{"formula": "Pd4Pt4Bi", "sg": "I4/mmm", "xc": "r²SCAN", "unscreened Drude plasma frequency ħω_p [eV]": 4.81, "minimum Drude plasma frequency over polarization directions [eV]": 4.62, "lowest volume plasmon energy E_p [eV]": 21.93, "−ε′/ε″ (633 nm)": 0.63, "opaque-surface solar absorptance α_sol [%]": 29, "visible light transmission (VLT) through a 10 nm film [%]": 19}
{"formula": "Y6P2NS3", "sg": "C2/m", "xc": "r²SCAN", "electric field gradient (EFG) V_zz at phosphorus nuclei [×10²¹ V/m²]": -0.47, "electric field gradient asymmetry η at the phosphorus nucleus": 0.33, "electric field gradient (EFG) V_zz at nitrogen nuclei [×10²¹ V/m²]": -1.24, "electric field gradient asymmetry η at the nitrogen nucleus": 0.22, "modulus of the nitrogen nuclear quadrupole coupling e²Qq/h [MHz]": 0.613, "highest zero-field quadrupole resonance frequency of the N nuclei [MHz]": 0.493}
{"formula": "PbXe₃F₁₈P₂", "sg": "C2/m", "xc": "r2SCAN+rVV10", "hole effective mass along the b axis [mₑ]": 2.2, "effective mass of holes at 3° to the bc-plane normal [mₑ]": 2.8, "m* of holes at 3° from the c-axis [mₑ]": 6.8}
{"formula": "PdRh₄V₃", "sg": "Pmma", "xc": "r²SCAN", "V/N [Å3/atom]": 13.6}
{"formula": "SrIn", "sg": "Cmcm", "xc": "r²SCAN", "Sr 4d PDOS at E_F (states/eV/Sr atom)": 0.35, "In 5s PDOS at E_F (states/eV/In atom)": 0.021, "In 5p PDOS at E_F (states/eV/In atom)": 0.52}
{"formula": "ZnCuTl₂F₆", "sg": "I4/mmm", "xc": "HSE", "size of the largest magnetic moment inside any copper atomic sphere [μ_B]": 0.82}
{"formula": "Mg3In2S6", "sg": "P3m1", "xc": "r2SCAN+rVV10 shifted to the HSE06 gap", "calculated excess of the optical onset over the energy gap [eV]": 0.26, "optical absorption edge at 10 μm⁻¹ (direct transitions only) [eV]": 3.19, "direct optical absorption coefficient α at λ = 589 nm [per μm]": 0.00, "limiting efficiency of a 0.5-micrometre-thick solar cell based on the direct absorption spectrum [%]": 12.5}
{"formula": "IrSrBa₄", "sg": "C2/c", "xc": "r²SCAN", "density of states at the Fermi level with spin-orbit coupling [per eV per atom]": 0.87}